Q: What does HISS give for an O vacancy with added N near the interface of monoclinic HfO2(001) on amorphous SiO2 (z = 0.6 Å into amorphous SiO2, with z = 0 at interface 1) (remark: one site in one model; a metastable level in HSE06; the defect moves or rebonds away from this site; includes a wider rearrangement of the stack; the same calculation in HSE06 missed its lab check)?
A: The (+1/0) charge transition level above the VBM of monoclinic HfO2 is 3.77 eV.